Ta3Fe (Cmcm) by OFR2 => density of states within about 0.4 eV of the Fermi level 0.795 states/eV per atom
MnCoRu4Sb2 (P4/mmm), (1,1) superlattice by AM05 => density of states within about 0.4 eV of the Fermi level 1.100 states/eV per atom, spin polarisation near the Fermi level -12.84 %, largest spin moment on one atom 3.416 μB
ordered Cd0.5Hg0.5Se0.5S0.5 (R3m), (1,1) superlattice by SCAN+rVV10 => density of states within about 0.4 eV of the Fermi level 0.373 states/eV per atom
ordered PtTe0.5Se0.5S (P3m1), (1,1) superlattice by r²SCAN+rVV10 => density of states within about 0.4 eV of the Fermi level 0.228 states/eV per atom
MgPbBi2 (P4/mmm) by r2SCAN => density of states within about 0.4 eV of the Fermi level 0.482 states/eV per atom
TaTiMn4B2 (Amm2), 1 + 1 superlattice by PBEsol => density of states within about 0.4 eV of the Fermi level 0.848 states/eV per atom, spin polarisation near the Fermi level -0.24 %, largest spin moment on one atom 0.270 μB
V2Ni3Pd3 (Pmmn), (2,2) superlattice by PBEsol => density of states within about 0.4 eV of the Fermi level 0.870 states/eV per atom
ordered Fe3Si0.5Ge0.5 (Pm-3), (1,1) superlattice by r2SCAN => density of states within about 0.4 eV of the Fermi level 0.435 states/eV per atom, spin polarisation near the Fermi level -29.57 %, shear modulus (Hill average) 82.05 GPa, Young's modulus (Hill average) 212.0 GPa, highest zone-centre vibration of the computed cell 375.8 cm⁻¹, largest spin moment on one atom 2.754 μB